{"formula": "Dy4B4O11F2", "sg": "C2/c, #15", "xc": "r²SCAN", "mean electron effective mass [electron masses]": 2.50}
{"formula": "FrCoTiOF5", "sg": "Imma", "xc": "r2SCAN+U", "mean electron effective mass [electron masses]": 2.00}
{"formula": "Na2BeGeCl6", "sg": "R3, #146", "xc": "r2SCAN+rVV10", "mean electron effective mass [electron masses]": 1.70}
{"formula": "NiMn2Ti3(PO4)6", "sg": "R3, #146", "xc": "r2SCAN+U", "mean electron effective mass [electron masses]": 40.00}
{"formula": "CsTlSiTe2S", "sg": "C2/m, #12", "xc": "r2SCAN+rVV10", "mean electron effective mass [electron masses]": 0.61}
{"formula": "SrLu2O4", "sg": "Pnma", "xc": "r²SCAN", "mean electron effective mass [electron masses]": 0.70}
{"formula": "Cs3NbPo4", "sg": "I-43m", "xc": "r2SCAN+rVV10", "mean electron effective mass [electron masses]": 0.96}
{"formula": "KZnB3O6", "sg": "P-1, #2", "xc": "r²SCAN", "mean electron effective mass [electron masses]": 0.59}
{"formula": "PtS6Cl2", "sg": "P-1, #2", "xc": "r2SCAN+rVV10", "mean electron effective mass [electron masses]": 1.20}
{"formula": "ZnInRhO4", "sg": "Imma", "xc": "r²SCAN", "mean electron effective mass [electron masses]": 0.53}
{"formula": "AgMo3O6(PO4)2", "sg": "P2_1/m, #11", "xc": "r2SCAN+U", "mean electron effective mass [electron masses]": 5.30}
{"formula": "Cs3Ca2At2Cl5", "sg": "I4/mmm, #139", "xc": "r2SCAN+rVV10", "mean electron effective mass [electron masses]": 0.39}
{"formula": "Cu2HgGeSe2S2", "sg": "C2, #5", "xc": "HSE06 + spin-orbit coupling", "mean electron effective mass [electron masses]": 0.11}
{"formula": "RbSbTe2", "sg": "R-3m", "xc": "r2SCAN+rVV10", "mean electron effective mass [electron masses]": 0.18}
{"formula": "C8H5Br3FNO", "sg": "P-1, #2", "xc": "r2SCAN+rVV10", "mean electron effective mass [electron masses]": 4.90}
{"formula": "Y2Se2S", "sg": "Immm, #71", "xc": "r2SCAN+rVV10", "mean electron effective mass [electron masses]": 0.45}
{"formula": "rubidium yttrium tin chloride RbYSnCl6", "sg": "P312, #149", "xc": "r2SCAN+rVV10", "mean electron effective mass [electron masses]": 2.80}
{"formula": "C18H16", "sg": "P2_1/c, #14", "xc": "r2SCAN+rVV10", "mean electron effective mass [electron masses]": 2.10}
{"formula": "LiBeH3", "sg": "P-1", "xc": "r²SCAN", "mean electron effective mass [electron masses]": 0.88}
{"formula": "K10Se4S", "sg": "I4/m, #87", "xc": "r2SCAN+rVV10", "mean electron effective mass [electron masses]": 0.35}
{"formula": "TmHBrCl", "sg": "P6_3mc, #186", "xc": "r2SCAN+rVV10", "mean electron effective mass [electron masses]": 1.20}
{"formula": "elpasolite K2NaCuF6", "xc": "r²SCAN", "mean electron effective mass [electron masses]": 4.70}
{"formula": "KCdB3O6", "sg": "C2/c, #15", "xc": "r²SCAN", "mean electron effective mass [electron masses]": 0.60}
{"formula": "Rb3Tl2AgCl6", "sg": "C2/m", "xc": "r2SCAN+rVV10", "mean electron effective mass [electron masses]": 0.66}
{"formula": "Tl2Mn2Cl7", "sg": "C2/m", "xc": "r2SCAN+U+rVV10", "mean electron effective mass [electron masses]": 9.20}
{"formula": "BaSrAg2S2F2", "sg": "P4mm, #99", "xc": "r²SCAN", "mean electron effective mass [electron masses]": 0.42}
{"formula": "potassium bismuth uranium selenide K3Bi3USe8", "sg": "R-3m, #166", "xc": "r2SCAN+rVV10", "mean electron effective mass [electron masses]": 9.50}
{"formula": "C15H10N2OS", "sg": "P-1, #2", "xc": "r2SCAN+rVV10", "mean electron effective mass [electron masses]": 4.70}
{"formula": "thallium strontium manganese chloride Tl3SrMn2Cl9", "sg": "P-3m1, #164", "xc": "r2SCAN+U+rVV10", "mean electron effective mass [electron masses]": 0.55}
{"formula": "magnesium zinc indium fluoride MgZnIn2F6", "sg": "Fm-3m, #225", "xc": "r²SCAN", "mean electron effective mass [electron masses]": 0.45}
{"formula": "francium strontium tantalum oxide FrSr2Ta3O10", "sg": "P4/mmm, #123", "xc": "r²SCAN", "mean electron effective mass [electron masses]": 0.45}
{"formula": "barium gadolinium ruthenium oxide Ba2GdRuO6", "sg": "Fm-3m, #225", "xc": "r²SCAN", "mean electron effective mass [electron masses]": 0.76}